DFT results

Formula  Case  Theory  Remark  Core-level C 1s binding-energy shift (relative to C bonded to 2 H and 2 C in gaseous EtCOOH) [eV]
α-cristobalite SiO$_{2}$(101) with 4.9 Q³ silanols/nm²  C atom (in a molecule with no bond to the surface; bonded to 2 H and 2 C) of intact adsorbed EtCOOH, coverage 0.61 per nm²  HSE06 ΔSCF on r2SCAN+rVV10 geometries  not checked against measurements  -0.30